Task: estimate the PBE result for ordered In0.5Ga0.5As0.5Sb0.5 in No. 25.
Answer: lowest optical-branch frequency at the BZ center (negative for an imaginary mode) 48.99 cm^-1

Task: estimate the PBE result for LiBaGaF6 in No. 163 (under uniaxial strain of +0.5% in the [0001] direction).
Answer: unit cell dimension a 5.318 Å, lattice constant c 11.24 Å, theoretical density 3.958 g/cm^3, mean nearest-neighbour (NN) spacing 2.027 Å, shortest Ga–X distance (X in the first shell) 1.933 Å and longest Ga bond length in the first coordination shell 1.933 Å

Q: What does PBE give for ZnGeHf2P4 in No. 82?
A: The theoretical density is 5.429 g/cm^3, the mean nearest-neighbour (NN) spacing is 2.462 Å, the unit cell dimension a is 5.778 Å, the lattice constant c is 11.34 Å and the mean Hf-site bond distance (CN = 4) is 2.522 Å.

Q: What does r2SCAN give for Lu2O2S in P-3m1?
A: The direction-averaged hole mass mh (harmonic mean) is 0.915 m0.

Task: estimate the LDA result for PbZnNCl in P3m1 (-3% biaxial strain in the (0001) plane).
Answer: direction-averaged hole mass mh (harmonic mean) 1.028 m0

Q: What does LDA give for Mg3Zn5O8 in Imm2?
A: The computed smallest valence-to-conduction band gap at the same k-point is 1.570 eV.

Q: What does r2SCAN give for TiCo in No. 221 ((001)-plane biaxial strain: +1.5%)?
A: The lowest optical-branch frequency at the BZ center (negative for an imaginary mode) is 235.5 cm^-1.

Q: What does PBEsol give for AlF3 (aluminum fluoride) in No. 221 (under uniaxial strain of +3% in the [001] direction)?
A: The computed smallest valence-to-conduction band gap at the same k-point is 7.996 eV.
As measured, unstrained AlF3 (R-3c) has a band gap of 11.0 eV (approximate value).

Q: What does PET-OMat-S (machine-learned potential) give for ordered Mg0.5Cd0.5Ag in No. 225?
A: The G_VRH is 21.16 GPa, the E_Hill is 57.51 GPa, the C11 is 75.76 GPa, the C12 is 64.21 GPa, the C44 is 46.40 GPa and the Poisson's ratio (Voigt–Reuss–Hill average) is 0.359.

Task: estimate the PET-OMat-S+D3(BJ) (machine-learned potential) result for ordered In0.75Ga0.25P0.75As0.25 in No. 25 ((001) biaxial strain, ε∥ = +2.4%, ε⊥ = 0).
Answer: total energy per atom referenced to zero strain 12.00 meV/atom and average in-plane stress (tensile positive) 3.058 GPa

Q: What does PBE+D3(BJ) give for TaPtS4 in No. 12?
A: The mean S-site bond distance (CN = 3) is 2.444 Å.

Task: estimate the PBE+U result for TlNiPO4 in No. 15.
Answer: heat of formation -2.0 eV/atom